First-principles data

When a coherent rutile TiO2/GeO2 multilayer with periodic (001) stacking (2/2 cation-layer stacking, stress-free) is calculated with r2SCAN+rVV10 (remark: not checked against measurements), the formation energy ΔEf with respect to 0.5 TiO2 + 0.5 GeO2, both in the rutile structure is 123.4 meV per formula unit.